Compound; Symmetry; Theory; Volume per atom [Å3/atom]
AgBiSF2; #63; SevenNet-l3i5 (machine-learned potential); 21.1